Computed values

| Crystal | Space group | System | Theory | Result | experiment |
|---|---|---|---|---|---|
| monoclinic potassium tantalum chloride K2Ta3Cl9 | C2/m | - | r²SCAN+rVV10 | mass density 4.52 g/cm^3; energy relative to competing phases -38 meV atom⁻¹; E_coh per atom 4.57 eV per atom | - |
| trigonal rubidium chromium fluoride RbCrF3 | P3121 | - | r²SCAN+U | mass density 4.24 g/cm^3 | - |
| rhombohedral titanium vanadium carbide TiVC2 | R-3m | - | PBE | mass density 5.36 g/cm^3; energy relative to competing phases 31 meV atom⁻¹; E_coh per atom 7.24 eV per atom; electronic density of states at the Fermi level N(EF) 0.41 per eV per atom | - |
| tetragonal zinc cobalt iron oxide ZnCo3Fe8O16 | P-4m2 | - | r²SCAN+U | mass density 5.20 g/cm^3; energy relative to competing phases 11 meV atom⁻¹ | - |
| hexagonal lithium barium antimonide LiBaSb | P63/mmc | - | PBE | mass density 4.58 g/cm^3; energy relative to competing phases -89 meV atom⁻¹; E_coh per atom 3.03 eV per atom | - |
| tetragonal lithium copper hafnium sulfide Li2Cu2HfS4 | I-42m | - | PBE | mass density 4.02 g/cm^3; E_coh per atom 4.20 eV per atom | - |
| monoclinic CH3SI | P21 | - | rev-vdW-DF2 | mass density 2.84 g/cm^3 | - |
| Sm2Pt2In | P4/mbm | - | PBE | mass density 11.43 g/cm^3; energy relative to competing phases 10 meV atom⁻¹; electronic density of states at the Fermi level N(EF) 0.64 per eV per atom | - |
| GeF2 | Pnma | - | r²SCAN+rVV10 | mass density 4.09 g/cm^3; energy relative to competing phases 50 meV atom⁻¹; E_coh per atom 4.12 eV per atom | GeF2 (P212121): cohesive energy = 4.19 eV per atom (heats of formation); GeF2 (orthorhombic, P212121): density = 3.64 g/cm³ (298 K) |
| hexagonal Sc2Fe3Be intermetallic | P63/mmc | - | r2SCAN | mass density 5.25 g/cm^3; energy relative to competing phases 59 meV atom⁻¹; E_coh per atom 4.41 eV per atom; electronic density of states at the Fermi level N(EF) 0.44 per eV per atom | - |
| orthorhombic tantalum molybdenum boride Ta2MoB2 | Cmmm | spin polarization neglected | PBE | mass density 12.96 g/cm^3; E_coh per atom 7.60 eV per atom; electronic density of states at the Fermi level N(EF) 0.26 per eV per atom | - |
| monoclinic lithium vanadium oxide LiV2O4 | P2/m | - | r²SCAN+U | mass density 4.46 g/cm^3; energy relative to competing phases 126 meV atom⁻¹; electronic density of states at the Fermi level N(EF) 0.05 per eV per atom | - |
| tetragonal MnCu intermetallic | P4/nmm | - | r²SCAN+rVV10 | mass density 7.73 g/cm^3; E_coh per atom 3.86 eV per atom; electronic density of states at the Fermi level N(EF) 0.34 per eV per atom | - |
| MgSO3·5H2O | P1 | - | r2SCAN | mass density 1.86 g/cm^3; energy relative to competing phases 32 meV atom⁻¹; E_coh per atom 3.83 eV per atom | - |
| trigonal lanthanum chromium ruthenium oxide La4Cr3Ru3O18 | P-3 | - | r2SCAN | mass density 6.32 g/cm^3; E_coh per atom 5.88 eV per atom | - |
| hexagonal lutetium hafnium sulfide LuHfS2 | P63/mmc | - | PBE | mass density 9.42 g/cm^3; energy relative to competing phases 58 meV atom⁻¹; E_coh per atom 5.77 eV per atom; electronic density of states at the Fermi level N(EF) 0.18 per eV per atom | - |
| Ag2Pb2S3 | I213 | - | r²SCAN+rVV10 | mass density 7.67 g/cm^3; E_coh per atom 3.37 eV per atom | - |
| orthorhombic CsBaInThTe5 | Cmc21 | - | r²SCAN+rVV10 | mass density 5.81 g/cm^3; E_coh per atom 4.05 eV per atom | - |
| TlTaF6 | R-3m | - | PBE | mass density 5.48 g/cm^3; energy relative to competing phases -137 meV atom⁻¹; E_coh per atom 5.13 eV per atom | - |
| natalyite (NaVSi2O6) | - | - | r²SCAN+rVV10 | mass density 3.56 g/cm^3; energy relative to competing phases -45 meV atom⁻¹; E_coh per atom 6.16 eV per atom | - |
| hexagonal Nd5Tl4 intermetallic | P63/mcm | - | PBE | mass density 9.20 g/cm^3; energy relative to competing phases 6 meV atom⁻¹; electronic density of states at the Fermi level N(EF) 1.17 per eV per atom | - |
| monoclinic aluminum metaborate | P21 | - | r²SCAN+rVV10 | mass density 3.03 g/cm^3; energy relative to competing phases 74 meV atom⁻¹; E_coh per atom 6.70 eV per atom | - |
| cubic K6Na2OSe | Fm-3m | - | r2SCAN | mass density 1.48 g/cm^3; energy relative to competing phases 155 meV atom⁻¹; E_coh per atom 1.90 eV per atom; electronic density of states at the Fermi level N(EF) 0.04 per eV per atom | - |
| monoclinic nickel chromium telluride NiCr2Te4 | C2/m | - | PBE | mass density 7.03 g/cm^3; energy relative to competing phases 33 meV atom⁻¹; E_coh per atom 3.40 eV per atom; electronic density of states at the Fermi level N(EF) 0.62 per eV per atom | - |